Calculated properties

monoclinic PbHgBr4 (C2/m, monoclinic) was studied in r2SCAN, of the electrons alone, where its birefringence equals 0.305 and its refractive index equals 2.167.

Within r2SCAN+U, rhombohedral FeSbF6 (R-3, rhombohedral) is found to have a volume of 15.0 Å³/atom.

Within DFT (PBE), cubic SrBi3 (Pm-3n, cubic) is found to have a volume of 33.7 Å³/atom.

Within HSE06 hybrid DFT, orthorhombic Cd3I4Br2 (Pmmn, orthorhombic) is found to have a calculated least direct gap of 3.28 eV.

tetragonal Li2TlAlS4 (I-42m, tetragonal) was studied in r2SCAN+rVV10, where its net moment equals 0.00 μB/atom.

rhombohedral Zr2PCl2 (R-3m, rhombohedral) (wavelength: 633, thickness: 10) was studied in r2SCAN+rVV10, from the optical spectrum, where its plasma energy of the free electrons equals 4.33 eV.

Within r2SCAN meta-GGA, monoclinic Er2OS2 (P21/c, monoclinic) (remark: 4f moments left out) is found to have a net moment of 0.00 μB/atom.

trigonal Rb3Bi2Cl9 (P321, trigonal) was studied in r2SCAN meta-GGA, where its density equals 3.45 g/cm³, its energy above competing phases equals 19 meV/atom and its cohesive energy equals 2.99 eV/atom.